Compound, Space group, System, Theory, Remark, Result
Ti, P63/mmc, "interstitial B, most stable site, B next to 6 Ti", r2SCAN, -, partial charge on boron from Bader analysis -2.10 e; Bader atomic volume of boron 15.0 Å³
α-cristobalite SiO2(101) with 4.9 single silanols per nm², -, "surface O atom (bonded to H and Si, and to Al of the adsorbate; 0.1 Å below the adsorbate-free surface's top heavy atom) beside the adsorbed product of the step O-AlMe2* + H2O → O-AlMe(OH)* + CH4 (earlier: AlMe3 monomer binds at O-H and loses Me as CH4), coverage 0.61 per nm²", r2SCAN ΔSCF on r2SCAN+rVV10 geometries, "its lab check passed, but had no case like this; the product may have lower forms", oxygen 1s ionisation energy referred to the adsorbate-free surface's vacuum level after calibration against a single measured line 540.03 eV; O 1s BE shift from the substrate signal 2.05 eV; initial-state contribution to the O 1s core-level shift relative to the substrate peak 1.71 eV; core-hole screening contribution to the O 1s BE shift relative to the substrate signal 0.34 eV
"hydroxylated MgO(111), with 13.1 bridging OH per nm²", -, "band of the O-H stretch of OH bonded to three Mg (6 modes per cell) at the reacting site before the step O-H* + HfCl4 → O-HfCl3* + HCl, 0.9 nm² supercell", PBEsol, -, ⟨d⟩ of the stretching bonds 0.963 Å
regular Si-Si bond with added H and OH near the interface of nitrided SiO2 on Si(001), -, "1.2 Å deep in Si, measured from interface 1", TASK, one site in one model; a metastable level in HSE06; a lower structure may be missing; includes a wider rearrangement of the stack; the same calculation in HSE06 missed its lab check, Fermi energy relative to the Si VBM at which charge states +2 and +1 are equally stable 0.86 eV
the gas-phase reaction RhF5 → RhF4 + F, -, -, rev-vdW-DF2//PBE0-D3(BJ), not checked against measurements, reaction enthalpy at 298 K 218.1 kJ mol⁻¹
Hf(CH3)2Cp adsorbed on Si-terminated HfSi(210) (axes b < c < a), -, -, r2SCAN+rVV10//rev-vdW-DF2, the same calculation in rev-vdW-DF2 missed its lab check, formation energy E_f with respect to solid hafnium and gaseous CH4 and H2 4.50 eV
polar Pca2₁ ZrO2 containing Sb on 6.25% of cation sites together with compensating O-site vacancies on 1.56% of O sites, -, "mechanically free, single Zr30Sb2O63 SQS, monodomain, long axis as 1, polarization as 3, sign of P taken from the fluorite reference", HSE06, not checked against measurements, piezoelectric modulus e33 -1.14 C m⁻²; piezoelectric modulus e31 -1.84 C m⁻²; piezoelectric modulus e32 -1.56 C m⁻²; piezoelectric modulus e15 -0.36 C m⁻²; piezoelectric modulus e24 0.61 C m⁻²
V_O near the a-SiO2/a-InGaZnO4 interface, -, "interface 2, depth 1.2 Å into a-InGaZnO4, 3 indium neighbors", HSE06, one site in one model; this method missed its lab check, "115In isotropic hyperfine interaction at the main spin-bearing atom, charge state -1 5387.9 MHz"
uncovered (111) face of CoSi2 with a terminal silicon–cobalt–silicon trilayer, -, "Cl atom (bonded to In, and to Si of the surface; one of 2 alike) of intact adsorbed InCl3, adsorbed at an areal density of 0.91/nm²", r2SCAN+rVV10, "at best metastable, as a reacted form is lower", Cl–In bond length 2.70 Å; distance from adsorbate Cl to the bonded surface Si atom 2.22 Å; vertical distance above the highest heavy atom of the adsorbate-free surface 2.2 Å
Si32C16O48H32 model of organosilicate glass (SiCOH) in which one bridge in four is CH2, -, "reaction Si-C + H2 → Si-H + H-C of one molecule with one Si-C bond, a single typical 1.88 Å bond between the attacked Si (bound to 2 O, 2 C) and the leaving C (bound to 2 H, 2 Si, angles to the bond 107°, 108°, 118°)", PBE0-D3(BJ) on r2SCAN+rVV10 geometries, the same calculation in r2SCAN+rVV10 missed its lab check on reaction energies; the glass is a bond-switching model, product-state energy with the free molecule plus empty glass as the zero of energy (negative = more stable) 0.25 eV
"Ru (0001), bare", -, "reaction [C6H6N]* + Ru(C6H6)(chd) → [C6H6N]Ru(C6H6)* + chd (Ru(C6H6)(chd) = (benzene)(1,3-cyclohexadiene)ruthenium) at a full inhibitor layer of aniline (bound by aniline → C6H6N* + ½ H2; 1.9 per nm²), A = 1.57 nm², P = 10 Pa", transition-state theory on rev-vdW-DF2//r2SCAN+rVV10, "not checked against measurements; a spectator ligand has slipped on or left its metal; from a constrained structure, not a true saddle; the true top may be higher; with estimated vibrations", "log10 of the site-normalized net reaction rate in s⁻¹ at 150 °C, with competing channels neglected -8.0; log10 of the site-normalized net reaction rate in s⁻¹ at 250 °C, with competing channels neglected -6.7; log10 of the site-normalized net reaction rate in s⁻¹ at 350 °C, with competing channels neglected -5.8"
InP (indium monophosphide), -, "Na substitutional on In (Na_In), q = -2, defect density 1×10²⁰ cm⁻³, without phonon-carrier scattering", r2SCAN + T-matrix and Boltzmann transport, this method missed its lab check on dopants that give free carriers, average inverse relaxation time for phonon-defect scattering at 0.5 THz (mass term only) 0.031 ns⁻¹; average inverse relaxation time for phonon-defect scattering at 1 THz (mass term only) 0.56 ns⁻¹; average inverse relaxation time for phonon-defect scattering at 1.5 THz (mass term only) 3.6 ns⁻¹; average inverse relaxation time for phonon-defect scattering at 2 THz (mass term only) 17 ns⁻¹; average inverse relaxation time for phonon-defect scattering at 3 THz (mass term only) 92 ns⁻¹
hydrolysis of the Ge-H bond of GeH(SiH3)(OH)-H (SiGe cluster model) in water, -, "extra explicit H2O: 3, medium: pure water, mechanism: direct with no adduct", ωB97M-V/C-PCM//B3LYP-D4, this method missed its lab check; the change with temperature is unreliable; ωB97M-V's barriers for Ge and SiGe are far above those from measured etch rates, decadic logarithm of the Eyring–Polanyi rate per bond in s⁻¹ at 80 °C in neat water -13.7; decadic logarithm of the Eyring–Polanyi rate per bond in s⁻¹ at 160 °C in neat water -10.3
"TiN (100), bare", -, "WF6 adsorbed on a full inhibitor layer of bis(dimethylamino)dimethylsilane (bound by SiMe2(NMe2)2 → SiC4H12N* + C2H6N*; 1.1 per nm²), 1.78 nm² surface unit cell", r2SCAN+rVV10, -, closest approach of the molecule's F to any surface Ti atom 2.03 Å; closest approach of the molecule's W to any surface N atom 2.10 Å; height of the precursor W atom above the topmost heavy atom of the undisturbed layer -0.9 Å; total Bader charge of the adsorbed molecule -1.70 e
Si(111):H with one H per top Si, -, "etch step (*Si)3SiF + HF(g) → (*Si)2SiF2 + *SiH (HF breaking the Si-Si back bond), surface unit cell of 1.15 nm²", rev-vdW-DF2//r2SCAN+rVV10, not checked against measurements, "adsorption energy E_ads prior to reaction, with negative values for exothermic adsorption -0.27 eV; reaction energy referenced to the separated reactants -0.51 eV"
Cl at the Σ5 [001] symmetric tilt grain boundary with (210) boundary plane in fcc Rh, -, "replacing Rh, 6.19 solute atoms per nm²", r2SCAN, the solute changed the boundary's structure; the solute may have parted the grains, shortest Cl–Rh interatomic distance 2.31 Å; net atomic charge of the Cl solute from Bader analysis -0.47 e; change in grain boundary normal expansion with respect to the clean boundary 1.59 Å